DFT results

dissociation of adsorbed Si3H8 into adsorbed SiH3SiH2 and SiH3 on the Si-terminated (112) surface of tetragonal MoSi2 carrying 6.5 Br atoms per nm², 1.24 nm² cell by r2SCAN+rVV10//rev-vdW-DF2 (remark: the same calculation in rev-vdW-DF2 missed its lab check on clean surfaces' barriers; the surface itself rearranges; the layer has a lower arrangement that the search missed; the barrier may be too high, as the path starts above the reactants' lowest state; the layer rearranges into a higher form than its reference, and a lower one may exist) -> activation barrier from the adsorbed reactant 1.82 eV
Nb2N (P-31m, trigonal), C at an interstitial site, most stable site, C taken from diamond by PBEsol on rescaled r2SCAN geometries (remark: not checked against measurements; the lowest interstitial has a host atom off its site, which may take a high barrier to reach; in the undisturbed crystal it would dissolve less, bind to vacancies more strongly and perhaps move faster) -> solution energy (without zero-point energy) -0.50 eV